ordered GaTe0.5Se0.5 [P-6m2] was studied in SCAN+rVV10, where its harmonic average of the effective mass of holes over crystal directions equals 0.264 m_e and its ΔE vs. P63mc order equals 0.677 meV per atom.

Ga4TeSe3 [Cm] was studied in TASK, where its harmonic average of the effective mass of holes over crystal directions equals 0.393 m_e.

Within r2SCAN+rVV10, C4H5BrClN3 [P-1] (external pressure of 1 GPa) (remark: doubtful) is found to have a harmonic average of the effective mass of holes over crystal directions of 1.398 m_e.

Within DFT-LDA, the strontium zirconium oxide Sr2Zr3O8 [C2/m] (external pressure of 12 GPa) is found to have a harmonic average of the effective mass of holes over crystal directions of 1.855 m_e.

Within r2SCAN meta-GGA, the lead hafnium selenide PbHfSe3 [Pm-3m] (remark: doubtful) is found to have a harmonic average of the effective mass of holes over crystal directions of 0.621 m_e.

Within DFT (PBEsol), the lutetium fluoride LuF3 [P6_3/mmc] (remark: doubtful: two programs disagree under PBEsol) is found to have a harmonic average of the effective mass of holes over crystal directions of 2.152 m_e.

Within HSE06 hybrid DFT, tetragonal SrHfO3 [I4/mcm] (uniaxial strain ∥ [110]: -1.5%) (remark: doubtful) is found to have a harmonic average of the effective mass of holes over crystal directions of 1.973 m_e.

C10H8I2N2Pt [C2/c] (external pressure of 0.5 GPa) was studied in DFT-LDA, where its harmonic average of the effective mass of holes over crystal directions equals 3.052 m_e.

the lanthanum tin chloride La2SnCl2 [R-3m] was studied in optPBE-vdW (remark: doubtful: the gap is so narrow that the bands may be inverted), where its harmonic average of the effective mass of holes over crystal directions equals 0.685 m_e.

NiAs-type BaO [P63/mmc] (-3% biaxial strain in the (10-10) plane) was studied in HSE06 hybrid DFT (remark: doubtful: two programs disagree under PBEsol), where its harmonic average of the effective mass of holes over crystal directions equals 0.894 m_e.

Within DFT (PBEsol), Cd5HgSTe5 [Pmm2] (remark: doubtful: the gap is so narrow that the bands may be inverted) is found to have a harmonic average of the effective mass of holes over crystal directions of 0.082 m_e.

CaMgMo2N6 [P1] was studied in DFT (PBEsol) (remark: doubtful: it relaxed to a cell whose proportions differ from the given one's by over 8%), where its harmonic average of the effective mass of holes over crystal directions equals 0.962 m_e.

ordered Al0.5Ga0.5Te [Cm] (biaxially strained by -3% in the (001) plane) was studied in GLLB-SC, where its harmonic average of the effective mass of holes over crystal directions equals 0.395 m_e.

Within r2SCAN meta-GGA, BaAgPO4 [P-42c] is found to have a harmonic average of the effective mass of holes over crystal directions of 2.022 m_e, a median optical transition energy of 10.82 eV and a ΔE vs. I-4 order of 57.46 meV per atom.

BaGa2PbO6 [R-3] was studied in vdW-DF2 (remark: doubtful), where its harmonic average of the effective mass of holes over crystal directions equals 3.923 m_e.

Within r2SCAN+D3(BJ), N [Immm] (remark: doubtful) is found to have a harmonic average of the effective mass of holes over crystal directions of 5.690 m_e.

LuSiO [R-3m] was studied in optB88-vdW, where its harmonic average of the effective mass of holes over crystal directions equals 0.601 m_e.

Pb4Sn4SeTe7 [R3m] was studied in mTASK, where its harmonic average of the effective mass of holes over crystal directions equals 0.097 m_e.

Within r2SCAN+rVV10, ordered Sn0.5Si1.5O3 [R3] (at the lattice parameters of SnGe3O6) (remark: doubtful: two programs disagree under rev-vdW-DF2) is found to have a harmonic average of the effective mass of holes over crystal directions of 0.618 m_e.

MgAs4O8 [P-1] was studied in WC (remark: doubtful), where its harmonic average of the effective mass of holes over crystal directions equals 1.456 m_e.

C4H12Br2CuN20 [P4nc] was studied in r2SCAN+D3(BJ)-ATM, where its harmonic average of the effective mass of holes over crystal directions equals 1.158 m_e and its highest spin moment of any atom equals 0.688 μ_B.

In3Al2AsSb4 [Imm2] was studied in mTASK, where its harmonic average of the effective mass of holes over crystal directions equals 0.154 m_e and its median optical transition energy equals 4.457 eV.

C4H9PO4S [Pc] (+3% uniaxial strain along [001]) was studied in DFT-LDA, where its harmonic average of the effective mass of holes over crystal directions equals 1.800 m_e.

Within SCAN+rVV10, the magnesium cadmium zinc sulfide MgCdZnS3 [P6_3mc] is found to have a harmonic average of the effective mass of holes over crystal directions of 0.663 m_e.

Within mBJ, MgZn2InGaO6 [Pm] is found to have a harmonic average of the effective mass of holes over crystal directions of 1.439 m_e.

the barium palladium sulfide BaPd2S4 [P2_1/m] (+1.6% biaxial strain in (001), no Poisson relaxation) was studied in DFT (PBEsol), where its harmonic average of the effective mass of holes over crystal directions equals 1.219 m_e, its E(ε) − E(0) equals 4.127 meV per atom and its average in-plane normal stress (+ tensile, − compressive) equals 1.980 GPa.

the gadolinium copper fluoride GdCuF6 [R-3m] was studied in DFT (PBEsol) (remark: doubtful), where its harmonic average of the effective mass of holes over crystal directions equals 1.419 m_e.

Mo3S4Se2 [Cm] (biaxially strained by +3% in the (001) plane) was studied in GFN1-xTB (tight binding) (remark: doubtful: it relaxed to a cell whose proportions differ from the given one's by over 8%), where its harmonic average of the effective mass of holes over crystal directions equals 1.154 m_e, its E(ε) − E(0) equals 7.375 meV per atom and its average in-plane normal stress (+ tensile, − compressive) equals 1.973 GPa.

Within r2SCAN+D3(BJ), IrSeF [P3m1] is found to have a harmonic average of the effective mass of holes over crystal directions of 0.684 m_e, a GH of 35.41 GPa, a polycrystalline Young's modulus (Hill) of 89.31 GPa, a single-crystal elastic constant C11 of 195.7 GPa and a single-crystal elastic constant C12 of 64.52 GPa.

Within DFT-LDA, K2SrCd2Te4 [C2/m] (remark: doubtful) is found to have a harmonic average of the effective mass of holes over crystal directions of 0.642 m_e.

Within vdW-DF2, SiCl3 [R-3] (remark: doubtful) is found to have a harmonic average of the effective mass of holes over crystal directions of 2.277 m_e.

the sodium gallium hydride Na2GaH5 [P4/mmm] was studied in r2SCAN meta-GGA, where its harmonic average of the effective mass of holes over crystal directions equals 0.754 m_e.